- trigonal Se (P3₂21, No. 154), substitutional I dopant, 1 in 27: rev-vdW-DF2 (remark: doubtful: it includes the strain energy of another functional's geometry) substitution energy E_sub 0.4 eV
- HfN₃Ti₂(101̄0) slab (P3̄m1, No. 164), 10.7 Å film: PET-OMAD-S (machine-learned potential) surface energy γ 2.9 J/m²
- HfN₃Zr₂ (P3̄m1, No. 164), C dopant on a N site (site 4 of 4), 1 in 18: PBE a-axis lattice constant 3.182 angstrom, c 16.46 angstrom, ⟨dNN⟩ (dopant site, 6-fold coordination) 2.292 angstrom, relative change in volume per atom 0.410 %
- BrCd₂Cl₃ (Fmm2, No. 42): PBE+D3(BJ) calculated density 3.802 g/cm3, average nearest-neighbour interatomic distance 2.517 angstrom, a-axis lattice constant 8.037 angstrom, unit-cell edge length b 8.174 angstrom, c 10.93 angstrom, mean Cl–neighbor distance (2 nearest neighbors) 2.498 angstrom